Calculated properties

crystal	symmetry	functional	result
LaPdAg₂	Cmcm	r2SCAN meta-GGA	n(Ag 4d) per atom summed over filled states 9.8; centre of gravity of the occupied Ag 4d states with respect to the Fermi energy -4.92 eV
Ag₆Zn₄Al	Cmcm	r2SCAN meta-GGA	ε1 at 633 nm -25; imaginary permittivity ε″ at 633 nm 17
V₂Fe₂Co	Cmcm	r2SCAN meta-GGA	net magnetization 0.88 μB/atom
Fe₃Pd	P4/mmm	r2SCAN + spin-orbit coupling	spin magnetization 2.07 T
CrVWO6	P-31c	r2SCAN+U	Nv at room temperature 3.6e+20 per cm³; energy separation to the next valence band of the same spin 0.00 eV; absolute energy difference between the majority- and minority-spin VBMs 1.72 eV
Bi₂O₂BrCl	P4mm	r2SCAN+rVV10	shortest Bi–O distance 2.31 Å; shortest Bi–Cl distance 3.06 Å; shortest Bi–Br distance 3.17 Å
tetragonal barium molybdate	-	r2SCAN meta-GGA	C11 97.7 GPa; C12 56.3 GPa; C13 45.0 GPa; C33 86.0 GPa; C44 28.6 GPa; C66 34.0 GPa
Y8ZnAl2	C2/m	r2SCAN meta-GGA	Vzz at the Zn nucleus 1.10 ×10²¹ V/m²; electric field gradient asymmetry η at the zinc nucleus 0.38; modulus of the zinc nuclear quadrupole coupling e²Qq/h 3.25 MHz; highest NQR transition frequency for Zn 0.950 MHz; Vzz at the Al nucleus 1.05 ×10²¹ V/m²; electric field gradient asymmetry η at the aluminum nucleus 0.90